Computed values

When CH<sub>3</sub>CHCH* → CH<sub>3</sub>CCH* + H* on the Al-terminated NiAl(100) surface is calculated with RPBE//rev-vdW-DF2, the reaction barrier measured from the adsorbed reactant is 0.42 eV.

We ran optB88-vdW//rev-vdW-DF2 on HCOOH* → HCO* + OH* on CH<sub>2</sub>CHCHCH<sub>2</sub>/Mo(110) (CH<sub>2</sub>CHCHCH<sub>2</sub> precoverage = 1.8 nm⁻²) (surface cell area 1.12 nm²) (remark: the same calculation in rev-vdW-DF2 missed its lab check on clean surfaces' barriers; the layer has a lower arrangement that the search missed) and found that its reaction barrier measured from the adsorbed reactant is 0.17 eV, its activation energy of the reverse reaction from the separately adsorbed products is 1.64 eV and its coverage-induced shift of the transition-state energy from its clean-surface value, both relative to the gas phase is -0.03 eV.

When hfac ligand loss from Rh(hfac)(CO)* to give Rh(CO)* and hfac* on Rh(100) (hfac: hexafluoroacetylacetonate) is calculated with RPBE//rev-vdW-DF2, the reaction barrier measured from the adsorbed reactant is 1.03 eV.

When the reaction Al(CH3CH(CH2)CH3)(EtCp)* → Al(EtCp)* + CH3CH(CH2)CH3* on Al-terminated Ni2Al3(10-11) is calculated with r2SCAN+rVV10//rev-vdW-DF2 (remark: the same calculation in rev-vdW-DF2 missed its lab check; an adsorbate's ring lies on the surface, and has nearly left its metal), the reaction barrier measured from the adsorbed reactant is 0.51 eV.

When SiCl<sub>4</sub>(ads) → SiCl<sub>3</sub>(ads) + Cl(ads) on tetragonal MoSi<sub>2</sub>(112) (Si termination, Cl precoverage 8.1 nm⁻²) (surface cell area 1.24 nm²) is calculated with RPBE//rev-vdW-DF2 (remark: the surface itself rearranges; the layer has a lower arrangement that the search missed; the saddle has no imaginary mode on a rigid slab; the layer rearranges into a higher form than its reference, and a lower one may exist; may include a further rebuilding of the surface; the saddle is mainly another motion than the bond's breaking; the reactant is unbound in this method, so this means little), the reaction barrier measured from the adsorbed reactant is 3.71 eV.

When the reaction SiHCl3* → SiCl3* + H* on Si-terminated IrSi(011) (axes b < a < c) precovered with 2.5 CH2CHCH2 per nm² (surface cell area 1.57 nm²) is calculated with RPBE//rev-vdW-DF2 (remark: the saddle has no imaginary mode on a rigid slab; the reactant is unbound in this method, so this means little), the reaction barrier measured from the adsorbed reactant is 1.36 eV.

We ran RPBE//rev-vdW-DF2 on the reaction Ru(CO)5* → Ru(CO)4* + CO* on Ru(0001) (remark: a ligand is bound by another atom than usual; it probably has a faster way to split; the top lies below the separated reactants or products) and found that its reaction barrier measured from the adsorbed reactant is -0.08 eV.

When the reaction Co(iPr-dad)2* → Co(iPr-dad)* + iPr-dad* on Co/Si-terminated CoSi(100) precovered with 20.5 Co per nm² (1.56 nm² cell, iPr-dad: 1,4-diisopropyl-1,4-diazabutadiene) is calculated with RPBE//rev-vdW-DF2 (remark: may include the slab's own magnetism; the barrier may be far too high, as the path may not begin at the reactant's lowest pose; the surface itself rearranges; DFT didn't follow the whole path), the reaction barrier measured from the adsorbed reactant is 2.45 eV.

We ran r2SCAN+rVV10//rev-vdW-DF2 on the reaction N2H4* → NH2NH* + H* on Ir(211) precovered with 1.6 (EtCp) per nm² (1.82 nm² cell) (remark: the same calculation in rev-vdW-DF2 missed its lab check on clean surfaces' barriers) and found that its reaction barrier measured from the adsorbed reactant is 0.60 eV and its activation energy of the reverse reaction from the separately adsorbed products is 1.40 eV.

When the reaction SiH<sub>3</sub>N(CH<sub>3</sub>)<sub>2</sub>* → N(CH<sub>3</sub>)<sub>2</sub>* + SiH<sub>3</sub>* on Ni/Si-terminated NiSi(111) precovered with 8.6 CO per nm² (surface cell area 1.16 nm²) is calculated with RPBE//rev-vdW-DF2 (remark: the surface itself rearranges; the layer rearranges into a higher form than its reference, and a lower one may exist; only an estimate, as no saddle converged; the reactant is unbound in this method, so this means little), the reaction barrier measured from the adsorbed reactant is 3.70 eV.

We ran r2SCAN+rVV10//rev-vdW-DF2 on (CH₃)₂NNH₂* → CH₃N(CH₃)NH* + H* on Pt(111) (remark: the same calculation in rev-vdW-DF2 missed its lab check) and found that its reaction barrier measured from the adsorbed reactant is 0.82 eV and its apparent activation barrier, referenced to the gas-phase reactant is -1.17 eV.

When the reaction Cu(hfac)(vtms)* → Cu(vtms)* + hfac* on Al-terminated θ-CuAl2(001) precovered with 1.6 hfac per nm² (1.83 nm² cell, hfac: hexafluoroacetylacetonate, vtms: vinyltrimethylsilane, SiC5H12) is calculated with rev-vdW-DF2 (remark: this method missed its lab check on clean surfaces' barriers; the surface itself rearranges; the layer rearranges into a higher form than its reference, and a lower one may exist), the reaction barrier measured from the adsorbed reactant is 1.00 eV.

We ran rev-vdW-DF2 on the reaction CH3NC(CH3)(O)NCH2* → CH3NC(CH3)O* + CH2N* on Co(0001) (remark: this method missed its lab check) and found that its reaction barrier measured from the adsorbed reactant is 0.20 eV.

We ran r2SCAN+rVV10//rev-vdW-DF2 on the loss of one H atom from adsorbed CH<sub>3</sub>CH(CH<sub>3</sub>)NCHCH<sub>3</sub> to the Co/Si-terminated CoSi<sub>2</sub>(110) surface, leaving CH<sub>3</sub>CH(CH<sub>3</sub>)NCCH<sub>3</sub>* and H* (remark: the same calculation in rev-vdW-DF2 missed its lab check) and found that its reaction barrier measured from the adsorbed reactant is 0.44 eV and its apparent activation barrier, referenced to the gas-phase reactant is -1.44 eV.

We ran RPBE//rev-vdW-DF2 on CCCC* dissociation into CCC* and C* on the Al/Ru-terminated RuAl(110) surface and found that its reaction barrier measured from the adsorbed reactant is 1.23 eV.

We ran optB88-vdW//rev-vdW-DF2 on the reaction Al(hfac)(CH3)* → Al(CH3)* + hfac* on Al/Cu-terminated η2-CuAl(001) (axes b < c < a) (hfac: hexafluoroacetylacetonate) (remark: the same calculation in rev-vdW-DF2 missed its lab check; a lower path, on which other bonds change too, may exist) and found that its reaction barrier measured from the adsorbed reactant is 2.00 eV.